r²SCAN predicts that orthorhombic MgNi₂P [Pnma, no. 62] (face: (1 0 1), rich: P) has a surface energy of the most stable (101) termination in the P-rich limit of 1.18 J m-2.